DFT results

With r2SCAN+rVV10, we obtain for fluorinated MgO(111) (13.1 nm⁻² bridging F) after adsorption of 4.4 nm⁻² HF (lateral cell area of 0.92 nm²) (remark: a rebuilt layer, which a real surface needn't reach) a Q_Bader (mean, before modification) of surface Mg that ends up bonded to 1 added F of 1.75 e, an avg. Bader partial charge, surface Mg carrying 1 added F, after modification of 1.75 e, an average length of intact back bonds to F and O before modification, for surface Mg that bonds to 1 added F of 2.078 Å and an average length of intact back bonds to F and O after modification, for surface Mg bonded to 1 added F of 2.066 Å.
Calculations on initially unpassivated 4H-SiC(11-20) with 7.5 nm⁻² adsorbed S (lateral cell area of 1.07 nm²) with r2SCAN+rVV10 yield a Q_Bader (mean, before modification) of surface Si that ends up bonded to 1 added S of 2.75 e, an avg. Bader partial charge, surface Si carrying 1 added S, after modification of 2.58 e, an avg. Si-C back bond length, surface before modification, intact bonds, surface Si with 1 added S of 1.792 Å and a mean Si–C back-bond length after modification, intact back bonds of surface Si bonded to 1 added S of 1.943 Å.
With r2SCAN+rVV10, we obtain for a rearranged form of bare β-Si3N4(0001), after replacing 0.7 N per nm² by 3 Br each (1.50 nm² cell) (remark: a rebuilt layer, which a real surface needn't reach) a Q_Bader (mean, before modification) of surface Si that ends up bonded to 1 added Br of 3.07 e, an avg. Bader partial charge, surface Si carrying 1 added Br, after modification of 3.10 e, an avg. Si-N back bond length, surface before modification, intact bonds, surface Si with 1 added Br of 1.768 Å and a mean Si–N back-bond length after modification, intact back bonds of surface Si bonded to 1 added Br of 1.735 Å.
With r2SCAN+rVV10, we obtain for initially clean Ru(10-10) after adsorption of 4.4 Cl atoms per nm² (lateral cell area of 0.92 nm²) (remark: its electronic state is in doubt; r2SCAN+rVV10's magnetism here may be an artefact) a Q_Bader (mean, before modification) of surface Ru that ends up bonded to 1 added Cl of -0.04 e, an avg. Bader partial charge, surface Ru carrying 1 added Cl, after modification of 0.14 e, a mean Ru–Ru back-bond length before modification, for back bonds that stay intact, surface Ru bonded to 1 of the added Cl of 2.627 Å and an avg. Ru-Ru back bond length, modified surface, intact bonds, surface Ru with 1 added Cl of 2.646 Å.